First-principles data

Crystal, Symmetry, Case, Theory, Remark, γ_surf [J m⁻²]
La5Pb3, P6_3/mcm, (11-22)-oriented surface, DFT-r2SCAN, -, 0.77
Y8Sc7MoO24, P-1, (01-1)-oriented surface, DFT-r2SCAN, may be polar, 1.69